Calculated properties

Q: What does RPBE on r2SCAN+rVV10 geometries give for (001)-oriented polar orthorhombic ZrO₂ (space group Pca2_1) between short-circuited (110)-oriented molybdenum electrodes (8 cation planes thick, bcc Mo strained to fit the film, abrupt single-domain model, polarization counted from cubic fluorite, with 1/2 F added for each outermost cation at its top interface, polarized away from the top interface) (remark: not checked against measurements; includes any change in the interface's reconstruction)?
A: The energy change from the stoichiometric interface (relative to F2 at 0 K, uncorrected) is -3.37 eV per F added.